DFT results

Formula	System	Functional	Remark	pre-kick mean Hf-O bond length to the surface [angstrom]	Bond length d_Br–Hf to the substrate before the impulse [angstrom]	Hf-Br interatomic distance within the group, before the kick [angstrom]	Initial net Bader charge of the group [e]	Bader partial charge on the recoil hafnium atom before it is kicked [e]	pre-recoil average Bader net charge of the hafnium atoms bonded to it [e]
amorphous HfO2 after 0.8 per nm² O-to-2 Br replacements on the bare surface	recoil ejection of HfBr from the surface, outward-normal kick to the whole HfBr group incl. shared ligands, 5 Hf-O and 1 Br-Hf bonds to the surface, Hf 1.65 Å below the highest atom, 1.19 nm² cell, 0 K	r2SCAN meta-GGA	a learned potential made the glass	2.10	2.80	2.70	1.89	2.53	2.61